DFT results

freestanding (-111)-oriented monoclinic ZrO2 (P21/c) thin film with a thickness of 3 cation layers, with 4 H2O taken up on each face per 44 Å² cell by HSE06 on r2SCAN+rVV10 geometries (remark: this method missed its lab check; some molecules are loosely bound and turn easily; sensitive to the arrangement of H; the k-mesh can miss a band edge) => ionisation energy (from the bulk band edge, face with the higher vacuum level) 7.27 eV, ionisation energy (from the bulk band edge, face with the lower vacuum level) 6.35 eV
unsupported (011) nanosheet comprising 8 cationic layers of orthorhombic Pca21-HfO2, polar axis c, with 1 × (F⁻ added on the positive face and H⁺ added on the negative face) per 37 Å² cell by r2SCAN+rVV10 (remark: the same calculation in HSE06 missed its lab check; sensitive to the arrangement of H; the k-mesh can miss a band edge) => ionisation energy (from the bulk band edge, polarization's positive face) 8.73 eV, ionisation energy (from the bulk band edge, polarization's negative face) 6.18 eV